Computed values

r2SCAN+rVV10 predicts that KAgHfTe<sub>3</sub> (P2<sub>1</sub>/m, no. 11) has a formation enthalpy of -0.90 eV per atom. HSE06+D3 gives wurtzite GaN (P6<sub>3</sub>mc, no. 186) a formation enthalpy of -0.66 eV per atom. As measured, it has a formation enthalpy of -37.7 kcal/mol (N2 equilibrium pressure). r²SCAN predicts that YZrN2 (R-3m) has a formation enthalpy of -1.97 eV per atom. r²SCAN predicts that Ba<sub>2</sub>Al<sub>7</sub>Si (P-4m2, no. 115) has a formation enthalpy of -0.26 eV per atom. r²SCAN gives La<sub>3</sub>Hg (P6<sub>3</sub>/mmc, no. 194) a formation enthalpy of -0.26 eV per atom. r2SCAN+rVV10 gives YInO3 (P63cm) a formation enthalpy of -2.91 eV per atom. r2SCAN+U gives Cu<sub>2</sub>HgO<sub>4</sub> (I4<sub>1</sub>/a, no. 88) a formation enthalpy of -0.54 eV per atom. r2SCAN0 predicts that Y<sub>8</sub>Al<sub>7</sub>RhO<sub>24</sub> (P-1, no. 2) has a formation enthalpy of -3.56 eV per atom.